Calculated properties

ordered In0.25Ga0.75Sb [Pmm2] / r2SCAN meta-GGA / heat of formation: -0.2 eV/atom
Zr4C3N [Pm-3m] / DFT (PBEsol) / heat of formation: -1.2 eV/atom
ScIn3Ga4N8 [P1] / DFT (PBE) (remark: doubtful: it includes the strain energy of another functional's geometry) / heat of formation: -0.4 eV/atom
Pa3Sb4 [I-43d] / r2SCAN meta-GGA / heat of formation: -0.6 eV/atom
ZrAsBr [P3m1] / MACE-MPA-0+D3(BJ) (machine-learned potential) / heat of formation: -1.0 eV/atom
InGa5P5As [P3m1] / DFT (PBE) / heat of formation: -0.4 eV/atom
Nb5TeSeS2 [Cm] / LAK (remark: doubtful: it includes the strain energy of another functional's geometry) / heat of formation: -0.7 eV/atom
Rh2CoNi2Al5 [C2/m] / DFT (PBEsol) / heat of formation: -0.8 eV/atom
ordered Hf1.5Zr0.5Ga [Fmm2] / PET-OMAD-S (machine-learned potential) / heat of formation: -0.5 eV/atom
Hg2Zn3S4Se [R3m] / DFT (PBEsol) / heat of formation: -0.5 eV/atom
Sb3O7F [Cmmm] / DFT (PBE) / heat of formation: -1.3 eV/atom
TaNb2C3 [R32] / DFT (PBEsol) / heat of formation: -0.2 eV/atom
NiTeSe [P3m1] / r2SCAN meta-GGA / heat of formation: -0.3 eV/atom
Mg3SbAs [Cmme] / r2SCAN meta-GGA / heat of formation: -0.5 eV/atom
Cd5ZnSe3Te3 [Cm] / SevenNet-l3i5 (machine-learned potential) / heat of formation: -0.5 eV/atom
ordered Sc0.6Ga0.4N [I4/mmm] / PET-OMat-S (machine-learned potential) / heat of formation: -1.1 eV/atom